DFT results

rhombohedral arsenic(III) chloride (AsCl$_3$) (#148), at a pressure of 3 GPa / GW (G0W0@PBEsol) / computed electronic band gap 5.12 eV
tetragonal Co$_6$Ga$_4$LiZn (#139), -0.5% (100) biaxial strain / PBEsol+DMFT / computed electronic band gap 0.00 eV
C18H12Br4 (P-1) / HSE06+D3(BJ) / computed electronic band gap 2.08 eV
hexagonal Ni$_7$Pd (#187) / hybrid DFT (HSE06) (remark: doubtful: the cell isn't fully relaxed) / computed electronic band gap 0.00 eV
trigonal AlAs$_3$Ga$_3$P (#156), +1% (10-10) biaxial strain / GW (G0W0@PBEsol) / computed electronic band gap 1.53 eV
hexagonal GeMgO$_6$Sc$_2$ (#187) / AM05 / computed electronic band gap 1.80 eV
rhombohedral CuPSeTe (#160) / hybrid DFT (HSE06) / computed electronic band gap 0.28 eV
Au4Pb (I4/m) / AM05 / computed electronic band gap 0.00 eV